| formula | symmetry | case | theory | remark | result |
|---|---|---|---|---|---|
| Hf1 Nb1 O8 Zr2 | Pmm2, No. 25 | - | DFT (PBEsol) | - | volume 11 Å3/atom |
| Ag1 Ga1 S1 Se1 | - | 2D form, lattice parameters set to InGaSSe values | DFT (PBE) | doubtful | WF 5.4 eV |
| CrW2CN2 | Amm2 | -0.5% uniaxial strain along [100] | DFT (PBEsol) | - | maximum distance from C to its first-shell neighbors 2.157 Å; mean transverse normal strain 0.099 % |
| tetragonal Ruddlesden-Popper Sr$_{3}$Hf$_{2}$O$_{7}$ | - | under an applied pressure of 1.5 GPa | MACE-MPA-0+D3(BJ) (machine-learned potential) | - | volume 15 Å3/atom |
| SnGeO4 | Pmn21 | - | PBE+U | - | CBM effective mass 0.15 mₑ |
| B1 La1 N2 | P$\bar{1}$, No. 2 | biaxial ε$_{∥}$ = +1.5%, (010) plane | DFT (PBEsol) | - | CBM effective mass 1.35 mₑ |
| Al2 Ga1 Sb3 | I$\bar{4}$m2, No. 119 | - | DFT (PBEsol) | - | volume 29 Å3/atom |
| Al4 As3 P1 | Pmm2, No. 25 | - | DFT (PBEsol) | - | polycrystalline transverse sound velocity 3.476 km s⁻¹; Debye characteristic temperature from elastic data 409.4 K |
| Ge3 Pt7 Si5 Ti1 | Pm, No. 6 | - | LAK | - | electronic DOS in a window of about ±0.4 eV centered on the Fermi energy 0.353 states/eV per atom |
| Al1 B3 N4 | Imm2, No. 44 | - | PBE+D3(BJ) | doubtful | hole effective mass (harmonic mean over directions) 1.128 mₑ |
| WVS2Se2 | P3m1 | - | r2SCAN+rVV10 | - | electronic DOS in a window of about ±0.2 eV centered on the Fermi energy 0.131 states/eV per atom; spin polarization near E$_{F}$ -52.29 %; maximum local spin moment 1.003 μ_B |
| Hf1 N3 Nb2 | C2/m, No. 12 | lattice parameters set to TaNb$_{2}$N$_{3}$ values | r2SCAN meta-GGA | - | computed energy gap 0.0 eV |
| N1 V1 W1 | P4/nmm, No. 129 | lattice parameters set to ZrWN values | DFT (PBEsol) | - | electronic DOS in a window of about ±0.2 eV centered on the Fermi energy 0.459 states/eV per atom; directionally averaged bare plasma frequency 5.494 eV; basal-plane Drude plasma energy ħω_p 6.718 eV; ħω_p,c 0.548 eV; orientation-averaged ρλ product 10.57 10⁻¹⁶ Ω m²; resistivity–mean free path product in the basal plane 7.082 10⁻¹⁶ Ω m² |
| O7 Te1 Zr4 | Pmm2, No. 25 | -2.4% uniaxial strain parallel to [010] | PET-OMAD-S (machine-learned potential) | - | strain energy per atom 4.416 meV per atom; uniaxial stress (+ tensile, − compressive) -3.990 GPa |
| Mg1 O2 Zn1 | P3m1, No. 156 | +1.5% uniaxial strain parallel to [11$\bar{2}$0] | rigid-ion Morse (force field) | - | strain energy per atom 0.721 meV per atom; uniaxial stress (+ tensile, − compressive) 1.270 GPa |
| CsCl-type IrGa | Pm-3m | - | DFT (PBEsol) | doubtful: differences from other cells or methods may come from unequal k-meshes, smearings or other settings | polycrystalline longitudinal sound velocity 4.501 km s⁻¹; polycrystalline transverse sound velocity 1.808 km s⁻¹; Debye characteristic temperature from elastic data 253.8 K |